At the transition-state theory on r2SCAN+rVV10 level, the reaction F* + BuSH → SBu* + HF (BuSH = butanethiol) on SiO2 (amorphous, 4.1 surface F per nm²) (10 Pa gas pressure, 1.45 nm² cell) (remark: this method missed its lab check on sticking probabilities; one patch of a glass that a learned potential made; the slab has a lower form; with estimated vibrations) shows an Arrhenius activation energy for reaction from the adsorbed state (250 °C) of 1.75 eV, a log10 of the prefactor of the reaction from the adsorbed state in s⁻¹ at 250 °C of 12.4, a log10[k(250 °C)/s⁻¹] for the adsorbed precursor state reacting of -4.4, a log10 of the rate constant of the reverse reaction in s⁻¹ at 250 °C of 4.6 and a log10 of the reaction probability at 250 °C of -16.3.
At the transition-state theory on ωB97M-V//r2SCAN+rVV10 level, the reaction N-H* + Hf(NEtMe)4 → N-Hf(NEtMe)3* + HNEtMe (Hf(NEtMe)4 = tetrakis(ethylmethylamido)hafnium) at a full inhibitor layer of acetylacetone (enol) (bound by Hacac + NH2* → C5H7O2* + NH3; 3.4 per nm²), less one molecule per cell, on amorphous Si3N4 with surface densities of 4.3 NH2 and 4.3 NH per nm² (10 Pa gas pressure, 1.16 nm² cell) (remark: not checked against measurements; crowded by its periodic images; from a constrained structure, not a true saddle; its edge-sharing tetrahedra may be unusually reactive; one patch of a glass that a learned potential made; the slab has a lower form; with estimated vibrations) shows an Arrhenius activation energy for reaction from the adsorbed state (250 °C) of 2.42 eV and a log10[k(250 °C)/s⁻¹] for the adsorbed precursor state reacting of -10.2.